Crystal & Space group & Functional & V/N [Å³ per atom] \\
\hline
O2 Sc2 Se1 & I4/mmm & WC & 14.4 \\
ordered Cd0.2Zn0.8S0.8Se0.2 & R3m & Stillinger-Weber (force field) & 21.2 \\